{"formula": "Ta3Ni", "sg": "I-4", "xc": "GGA-PBE", "magnetization M [μB per atom]": 0.0}